{"compound": "Pd2AlGa", "space_group": "P4/mmm", "method": "r2SCAN+rVV10", "remark": "doubtful", "formation energy referenced to the Pm-3m phases of PdAl and PdGa [meV/atom]": 4.980}
{"compound": "cubic Ga3AlPd4", "space_group": "No. 229", "method": "MS-PBEl", "remark": "doubtful", "formation energy referenced to the Pm-3m phases of PdAl and PdGa [meV/atom]": 4.128}